Computed values

Co4CuPd [P-6]; PET-OMat-S (machine-learned potential); VRH shear modulus G: 72.50 GPa; isotropic Young's modulus in the Voigt–Reuss–Hill (VRH) scheme: 191.8 GPa; c11: 283.5 GPa; c12: 143.2 GPa; c13: 113.6 GPa; c33: 316.1 GPa
CN2Na2 [C2/m]; GLLB-SC; average electron effective mass: 0.67 m₀
HfO4Pt [Cmmm]; MS-B86bl; V/N: 11.9 Å3/atom
Co3CuMo3 [R3m], at 4 GPa; GGA-PBEsol; V/N: 12.6 Å3/atom
Co2Pd2Pt [I4mm]; LDA; V/N: 12.8 Å3/atom
HfPtCuIn [F-43m]; GGA-PBEsol (remark: without LO-TO splitting); top zone-centre optical mode: 157 1/cm
Ge3Se12Sn2Ti [P1], on the lattice of Sn2SiGe3Se12; TPSSh; calculated band-gap energy: 1.61 eV
Br6C4 [C2/m]; HSE06+D3(BJ); average electron effective mass: 1.41 m₀
Ba2FeTaO6 [P4/mmm], +0.8% biaxial strain in the (001) plane; r2SCAN+rVV10 (remark: not the ground state); magnetic moment: 0.48 μ_B/atom
Pb5S2SeTe2 [I4mm], +3% biaxial strain in the (110) plane; HSE; calculated band-gap energy: 1.14 eV
SnTi2 [P63/mmc]; r²SCAN; unit-cell edge length a: 4.730 angstrom; unit-cell edge length c: 5.621 angstrom; ρ: 6.540 g/cm^3; mean distance to the closest neighbouring atom: 2.757 angstrom [experiment: a = 4.65 Å (hP6)]
Cr3NiP4 [P-1]; r²SCAN (remark: not the ground state); magnetic moment: 0.47 μ_B/atom